crystal  system  theory  remark  mean optical permittivity
P21/c monoclinic phase of ZrO2 with Y dopants on 3.12% of cation sites and Nb co-dopants on 3.12%  stress-free, one quasi-random Zr30YNbO64 cell  PBEsol  not checked against measurements  5.33
HfO2 with the monoclinic P21/c structure, Be acceptors on 9.38% of the cation sublattice, O-site vacancies (4.69%) providing charge compensation  stress-free, one quasi-random Hf29Be3O61 cell  LDA  not checked against measurements  4.72
polar orthorhombic (Pca21) Hf0.5Zr0.5O2 with Pb on 3.12% of the cation sites and compensating vacancies on 1.56% of the O sites  stress-free, one quasi-random Zr16Hf15PbO63 cell  LDA  not checked against measurements  5.41
tetragonal (P42/nmc) ZrO2 co-doped with 6.25 at.% Lu and 6.25 at.% Nb (cation basis)  stress-free, one quasi-random Zr28Lu2Nb2O64 cell  LDA  not checked against measurements  5.62
m-phase ZrO2 (P21/c), V dopant at 12.5% of cation sites, compensating cation vacancies at 3.12% of cation sites  stress-free, one quasi-random Zr27V4O64 cell  HSE06  not checked against measurements  4.63
polar orthorhombic (Pca21) HfO2 with Y on 3.12% of the cation sites and Nb on 3.12% of the cation sites  stress-free, one quasi-random Hf30YNbO64 cell  r2SCAN+rVV10  not checked against measurements  4.77
N-doped tetragonal (P42/nmc) ZrO2 with N on 3.12% of anion sites and charge-compensating O vacancies on 1.56% of O sites  clamped to the polar phase's (111) plane at 0% biaxial strain, in its own lowest orientation, Zr32O61N2 cell  r2SCAN+rVV10  not checked against measurements  5.21
polar orthorhombic (Pca21) Hf0.5Zr0.5O2 with Dy on 12.5% of the cation sites and compensating vacancies on 3.12% of the O sites  stress-free, one quasi-random Hf14Zr14Dy4O62 cell  LDA  not checked against measurements  5.17
m-phase ZrO2 (P21/c) with a germanium content of 18.8% of all cations  stress-free, one quasi-random Zr26Ge6O64 cell  r²SCAN  not checked against measurements; the monoclinic phase is strongly distorted  4.73
Ga,F-codoped t-Hf0.5Zr0.5O2 (P42/nmc) with 6.25% Ga on the cation sublattice and 3.12% F on the anion sublattice  stress-free, one quasi-random Hf15Zr15Ga2O62F2 cell  r2SCAN+rVV10  not checked against measurements; the tetragonal cell is distorted, and is tetragonal only on average; the cell is held, and may deform if free  4.79
tetragonal (P42/nmc) Hf0.25Zr0.75O2 with uncompensated O vacancies on 1.56% of the O sites  stress-free, one quasi-random Zr24Hf8O63 cell  HSE06  not checked against measurements  4.83
tetragonal (P42/nmc) Hf0.25Zr0.75O2 with uncompensated vacancies on 4.69% of the O sites  stress-free, one quasi-random Zr24Hf8O61 cell  PBEsol  not checked against measurements  6.46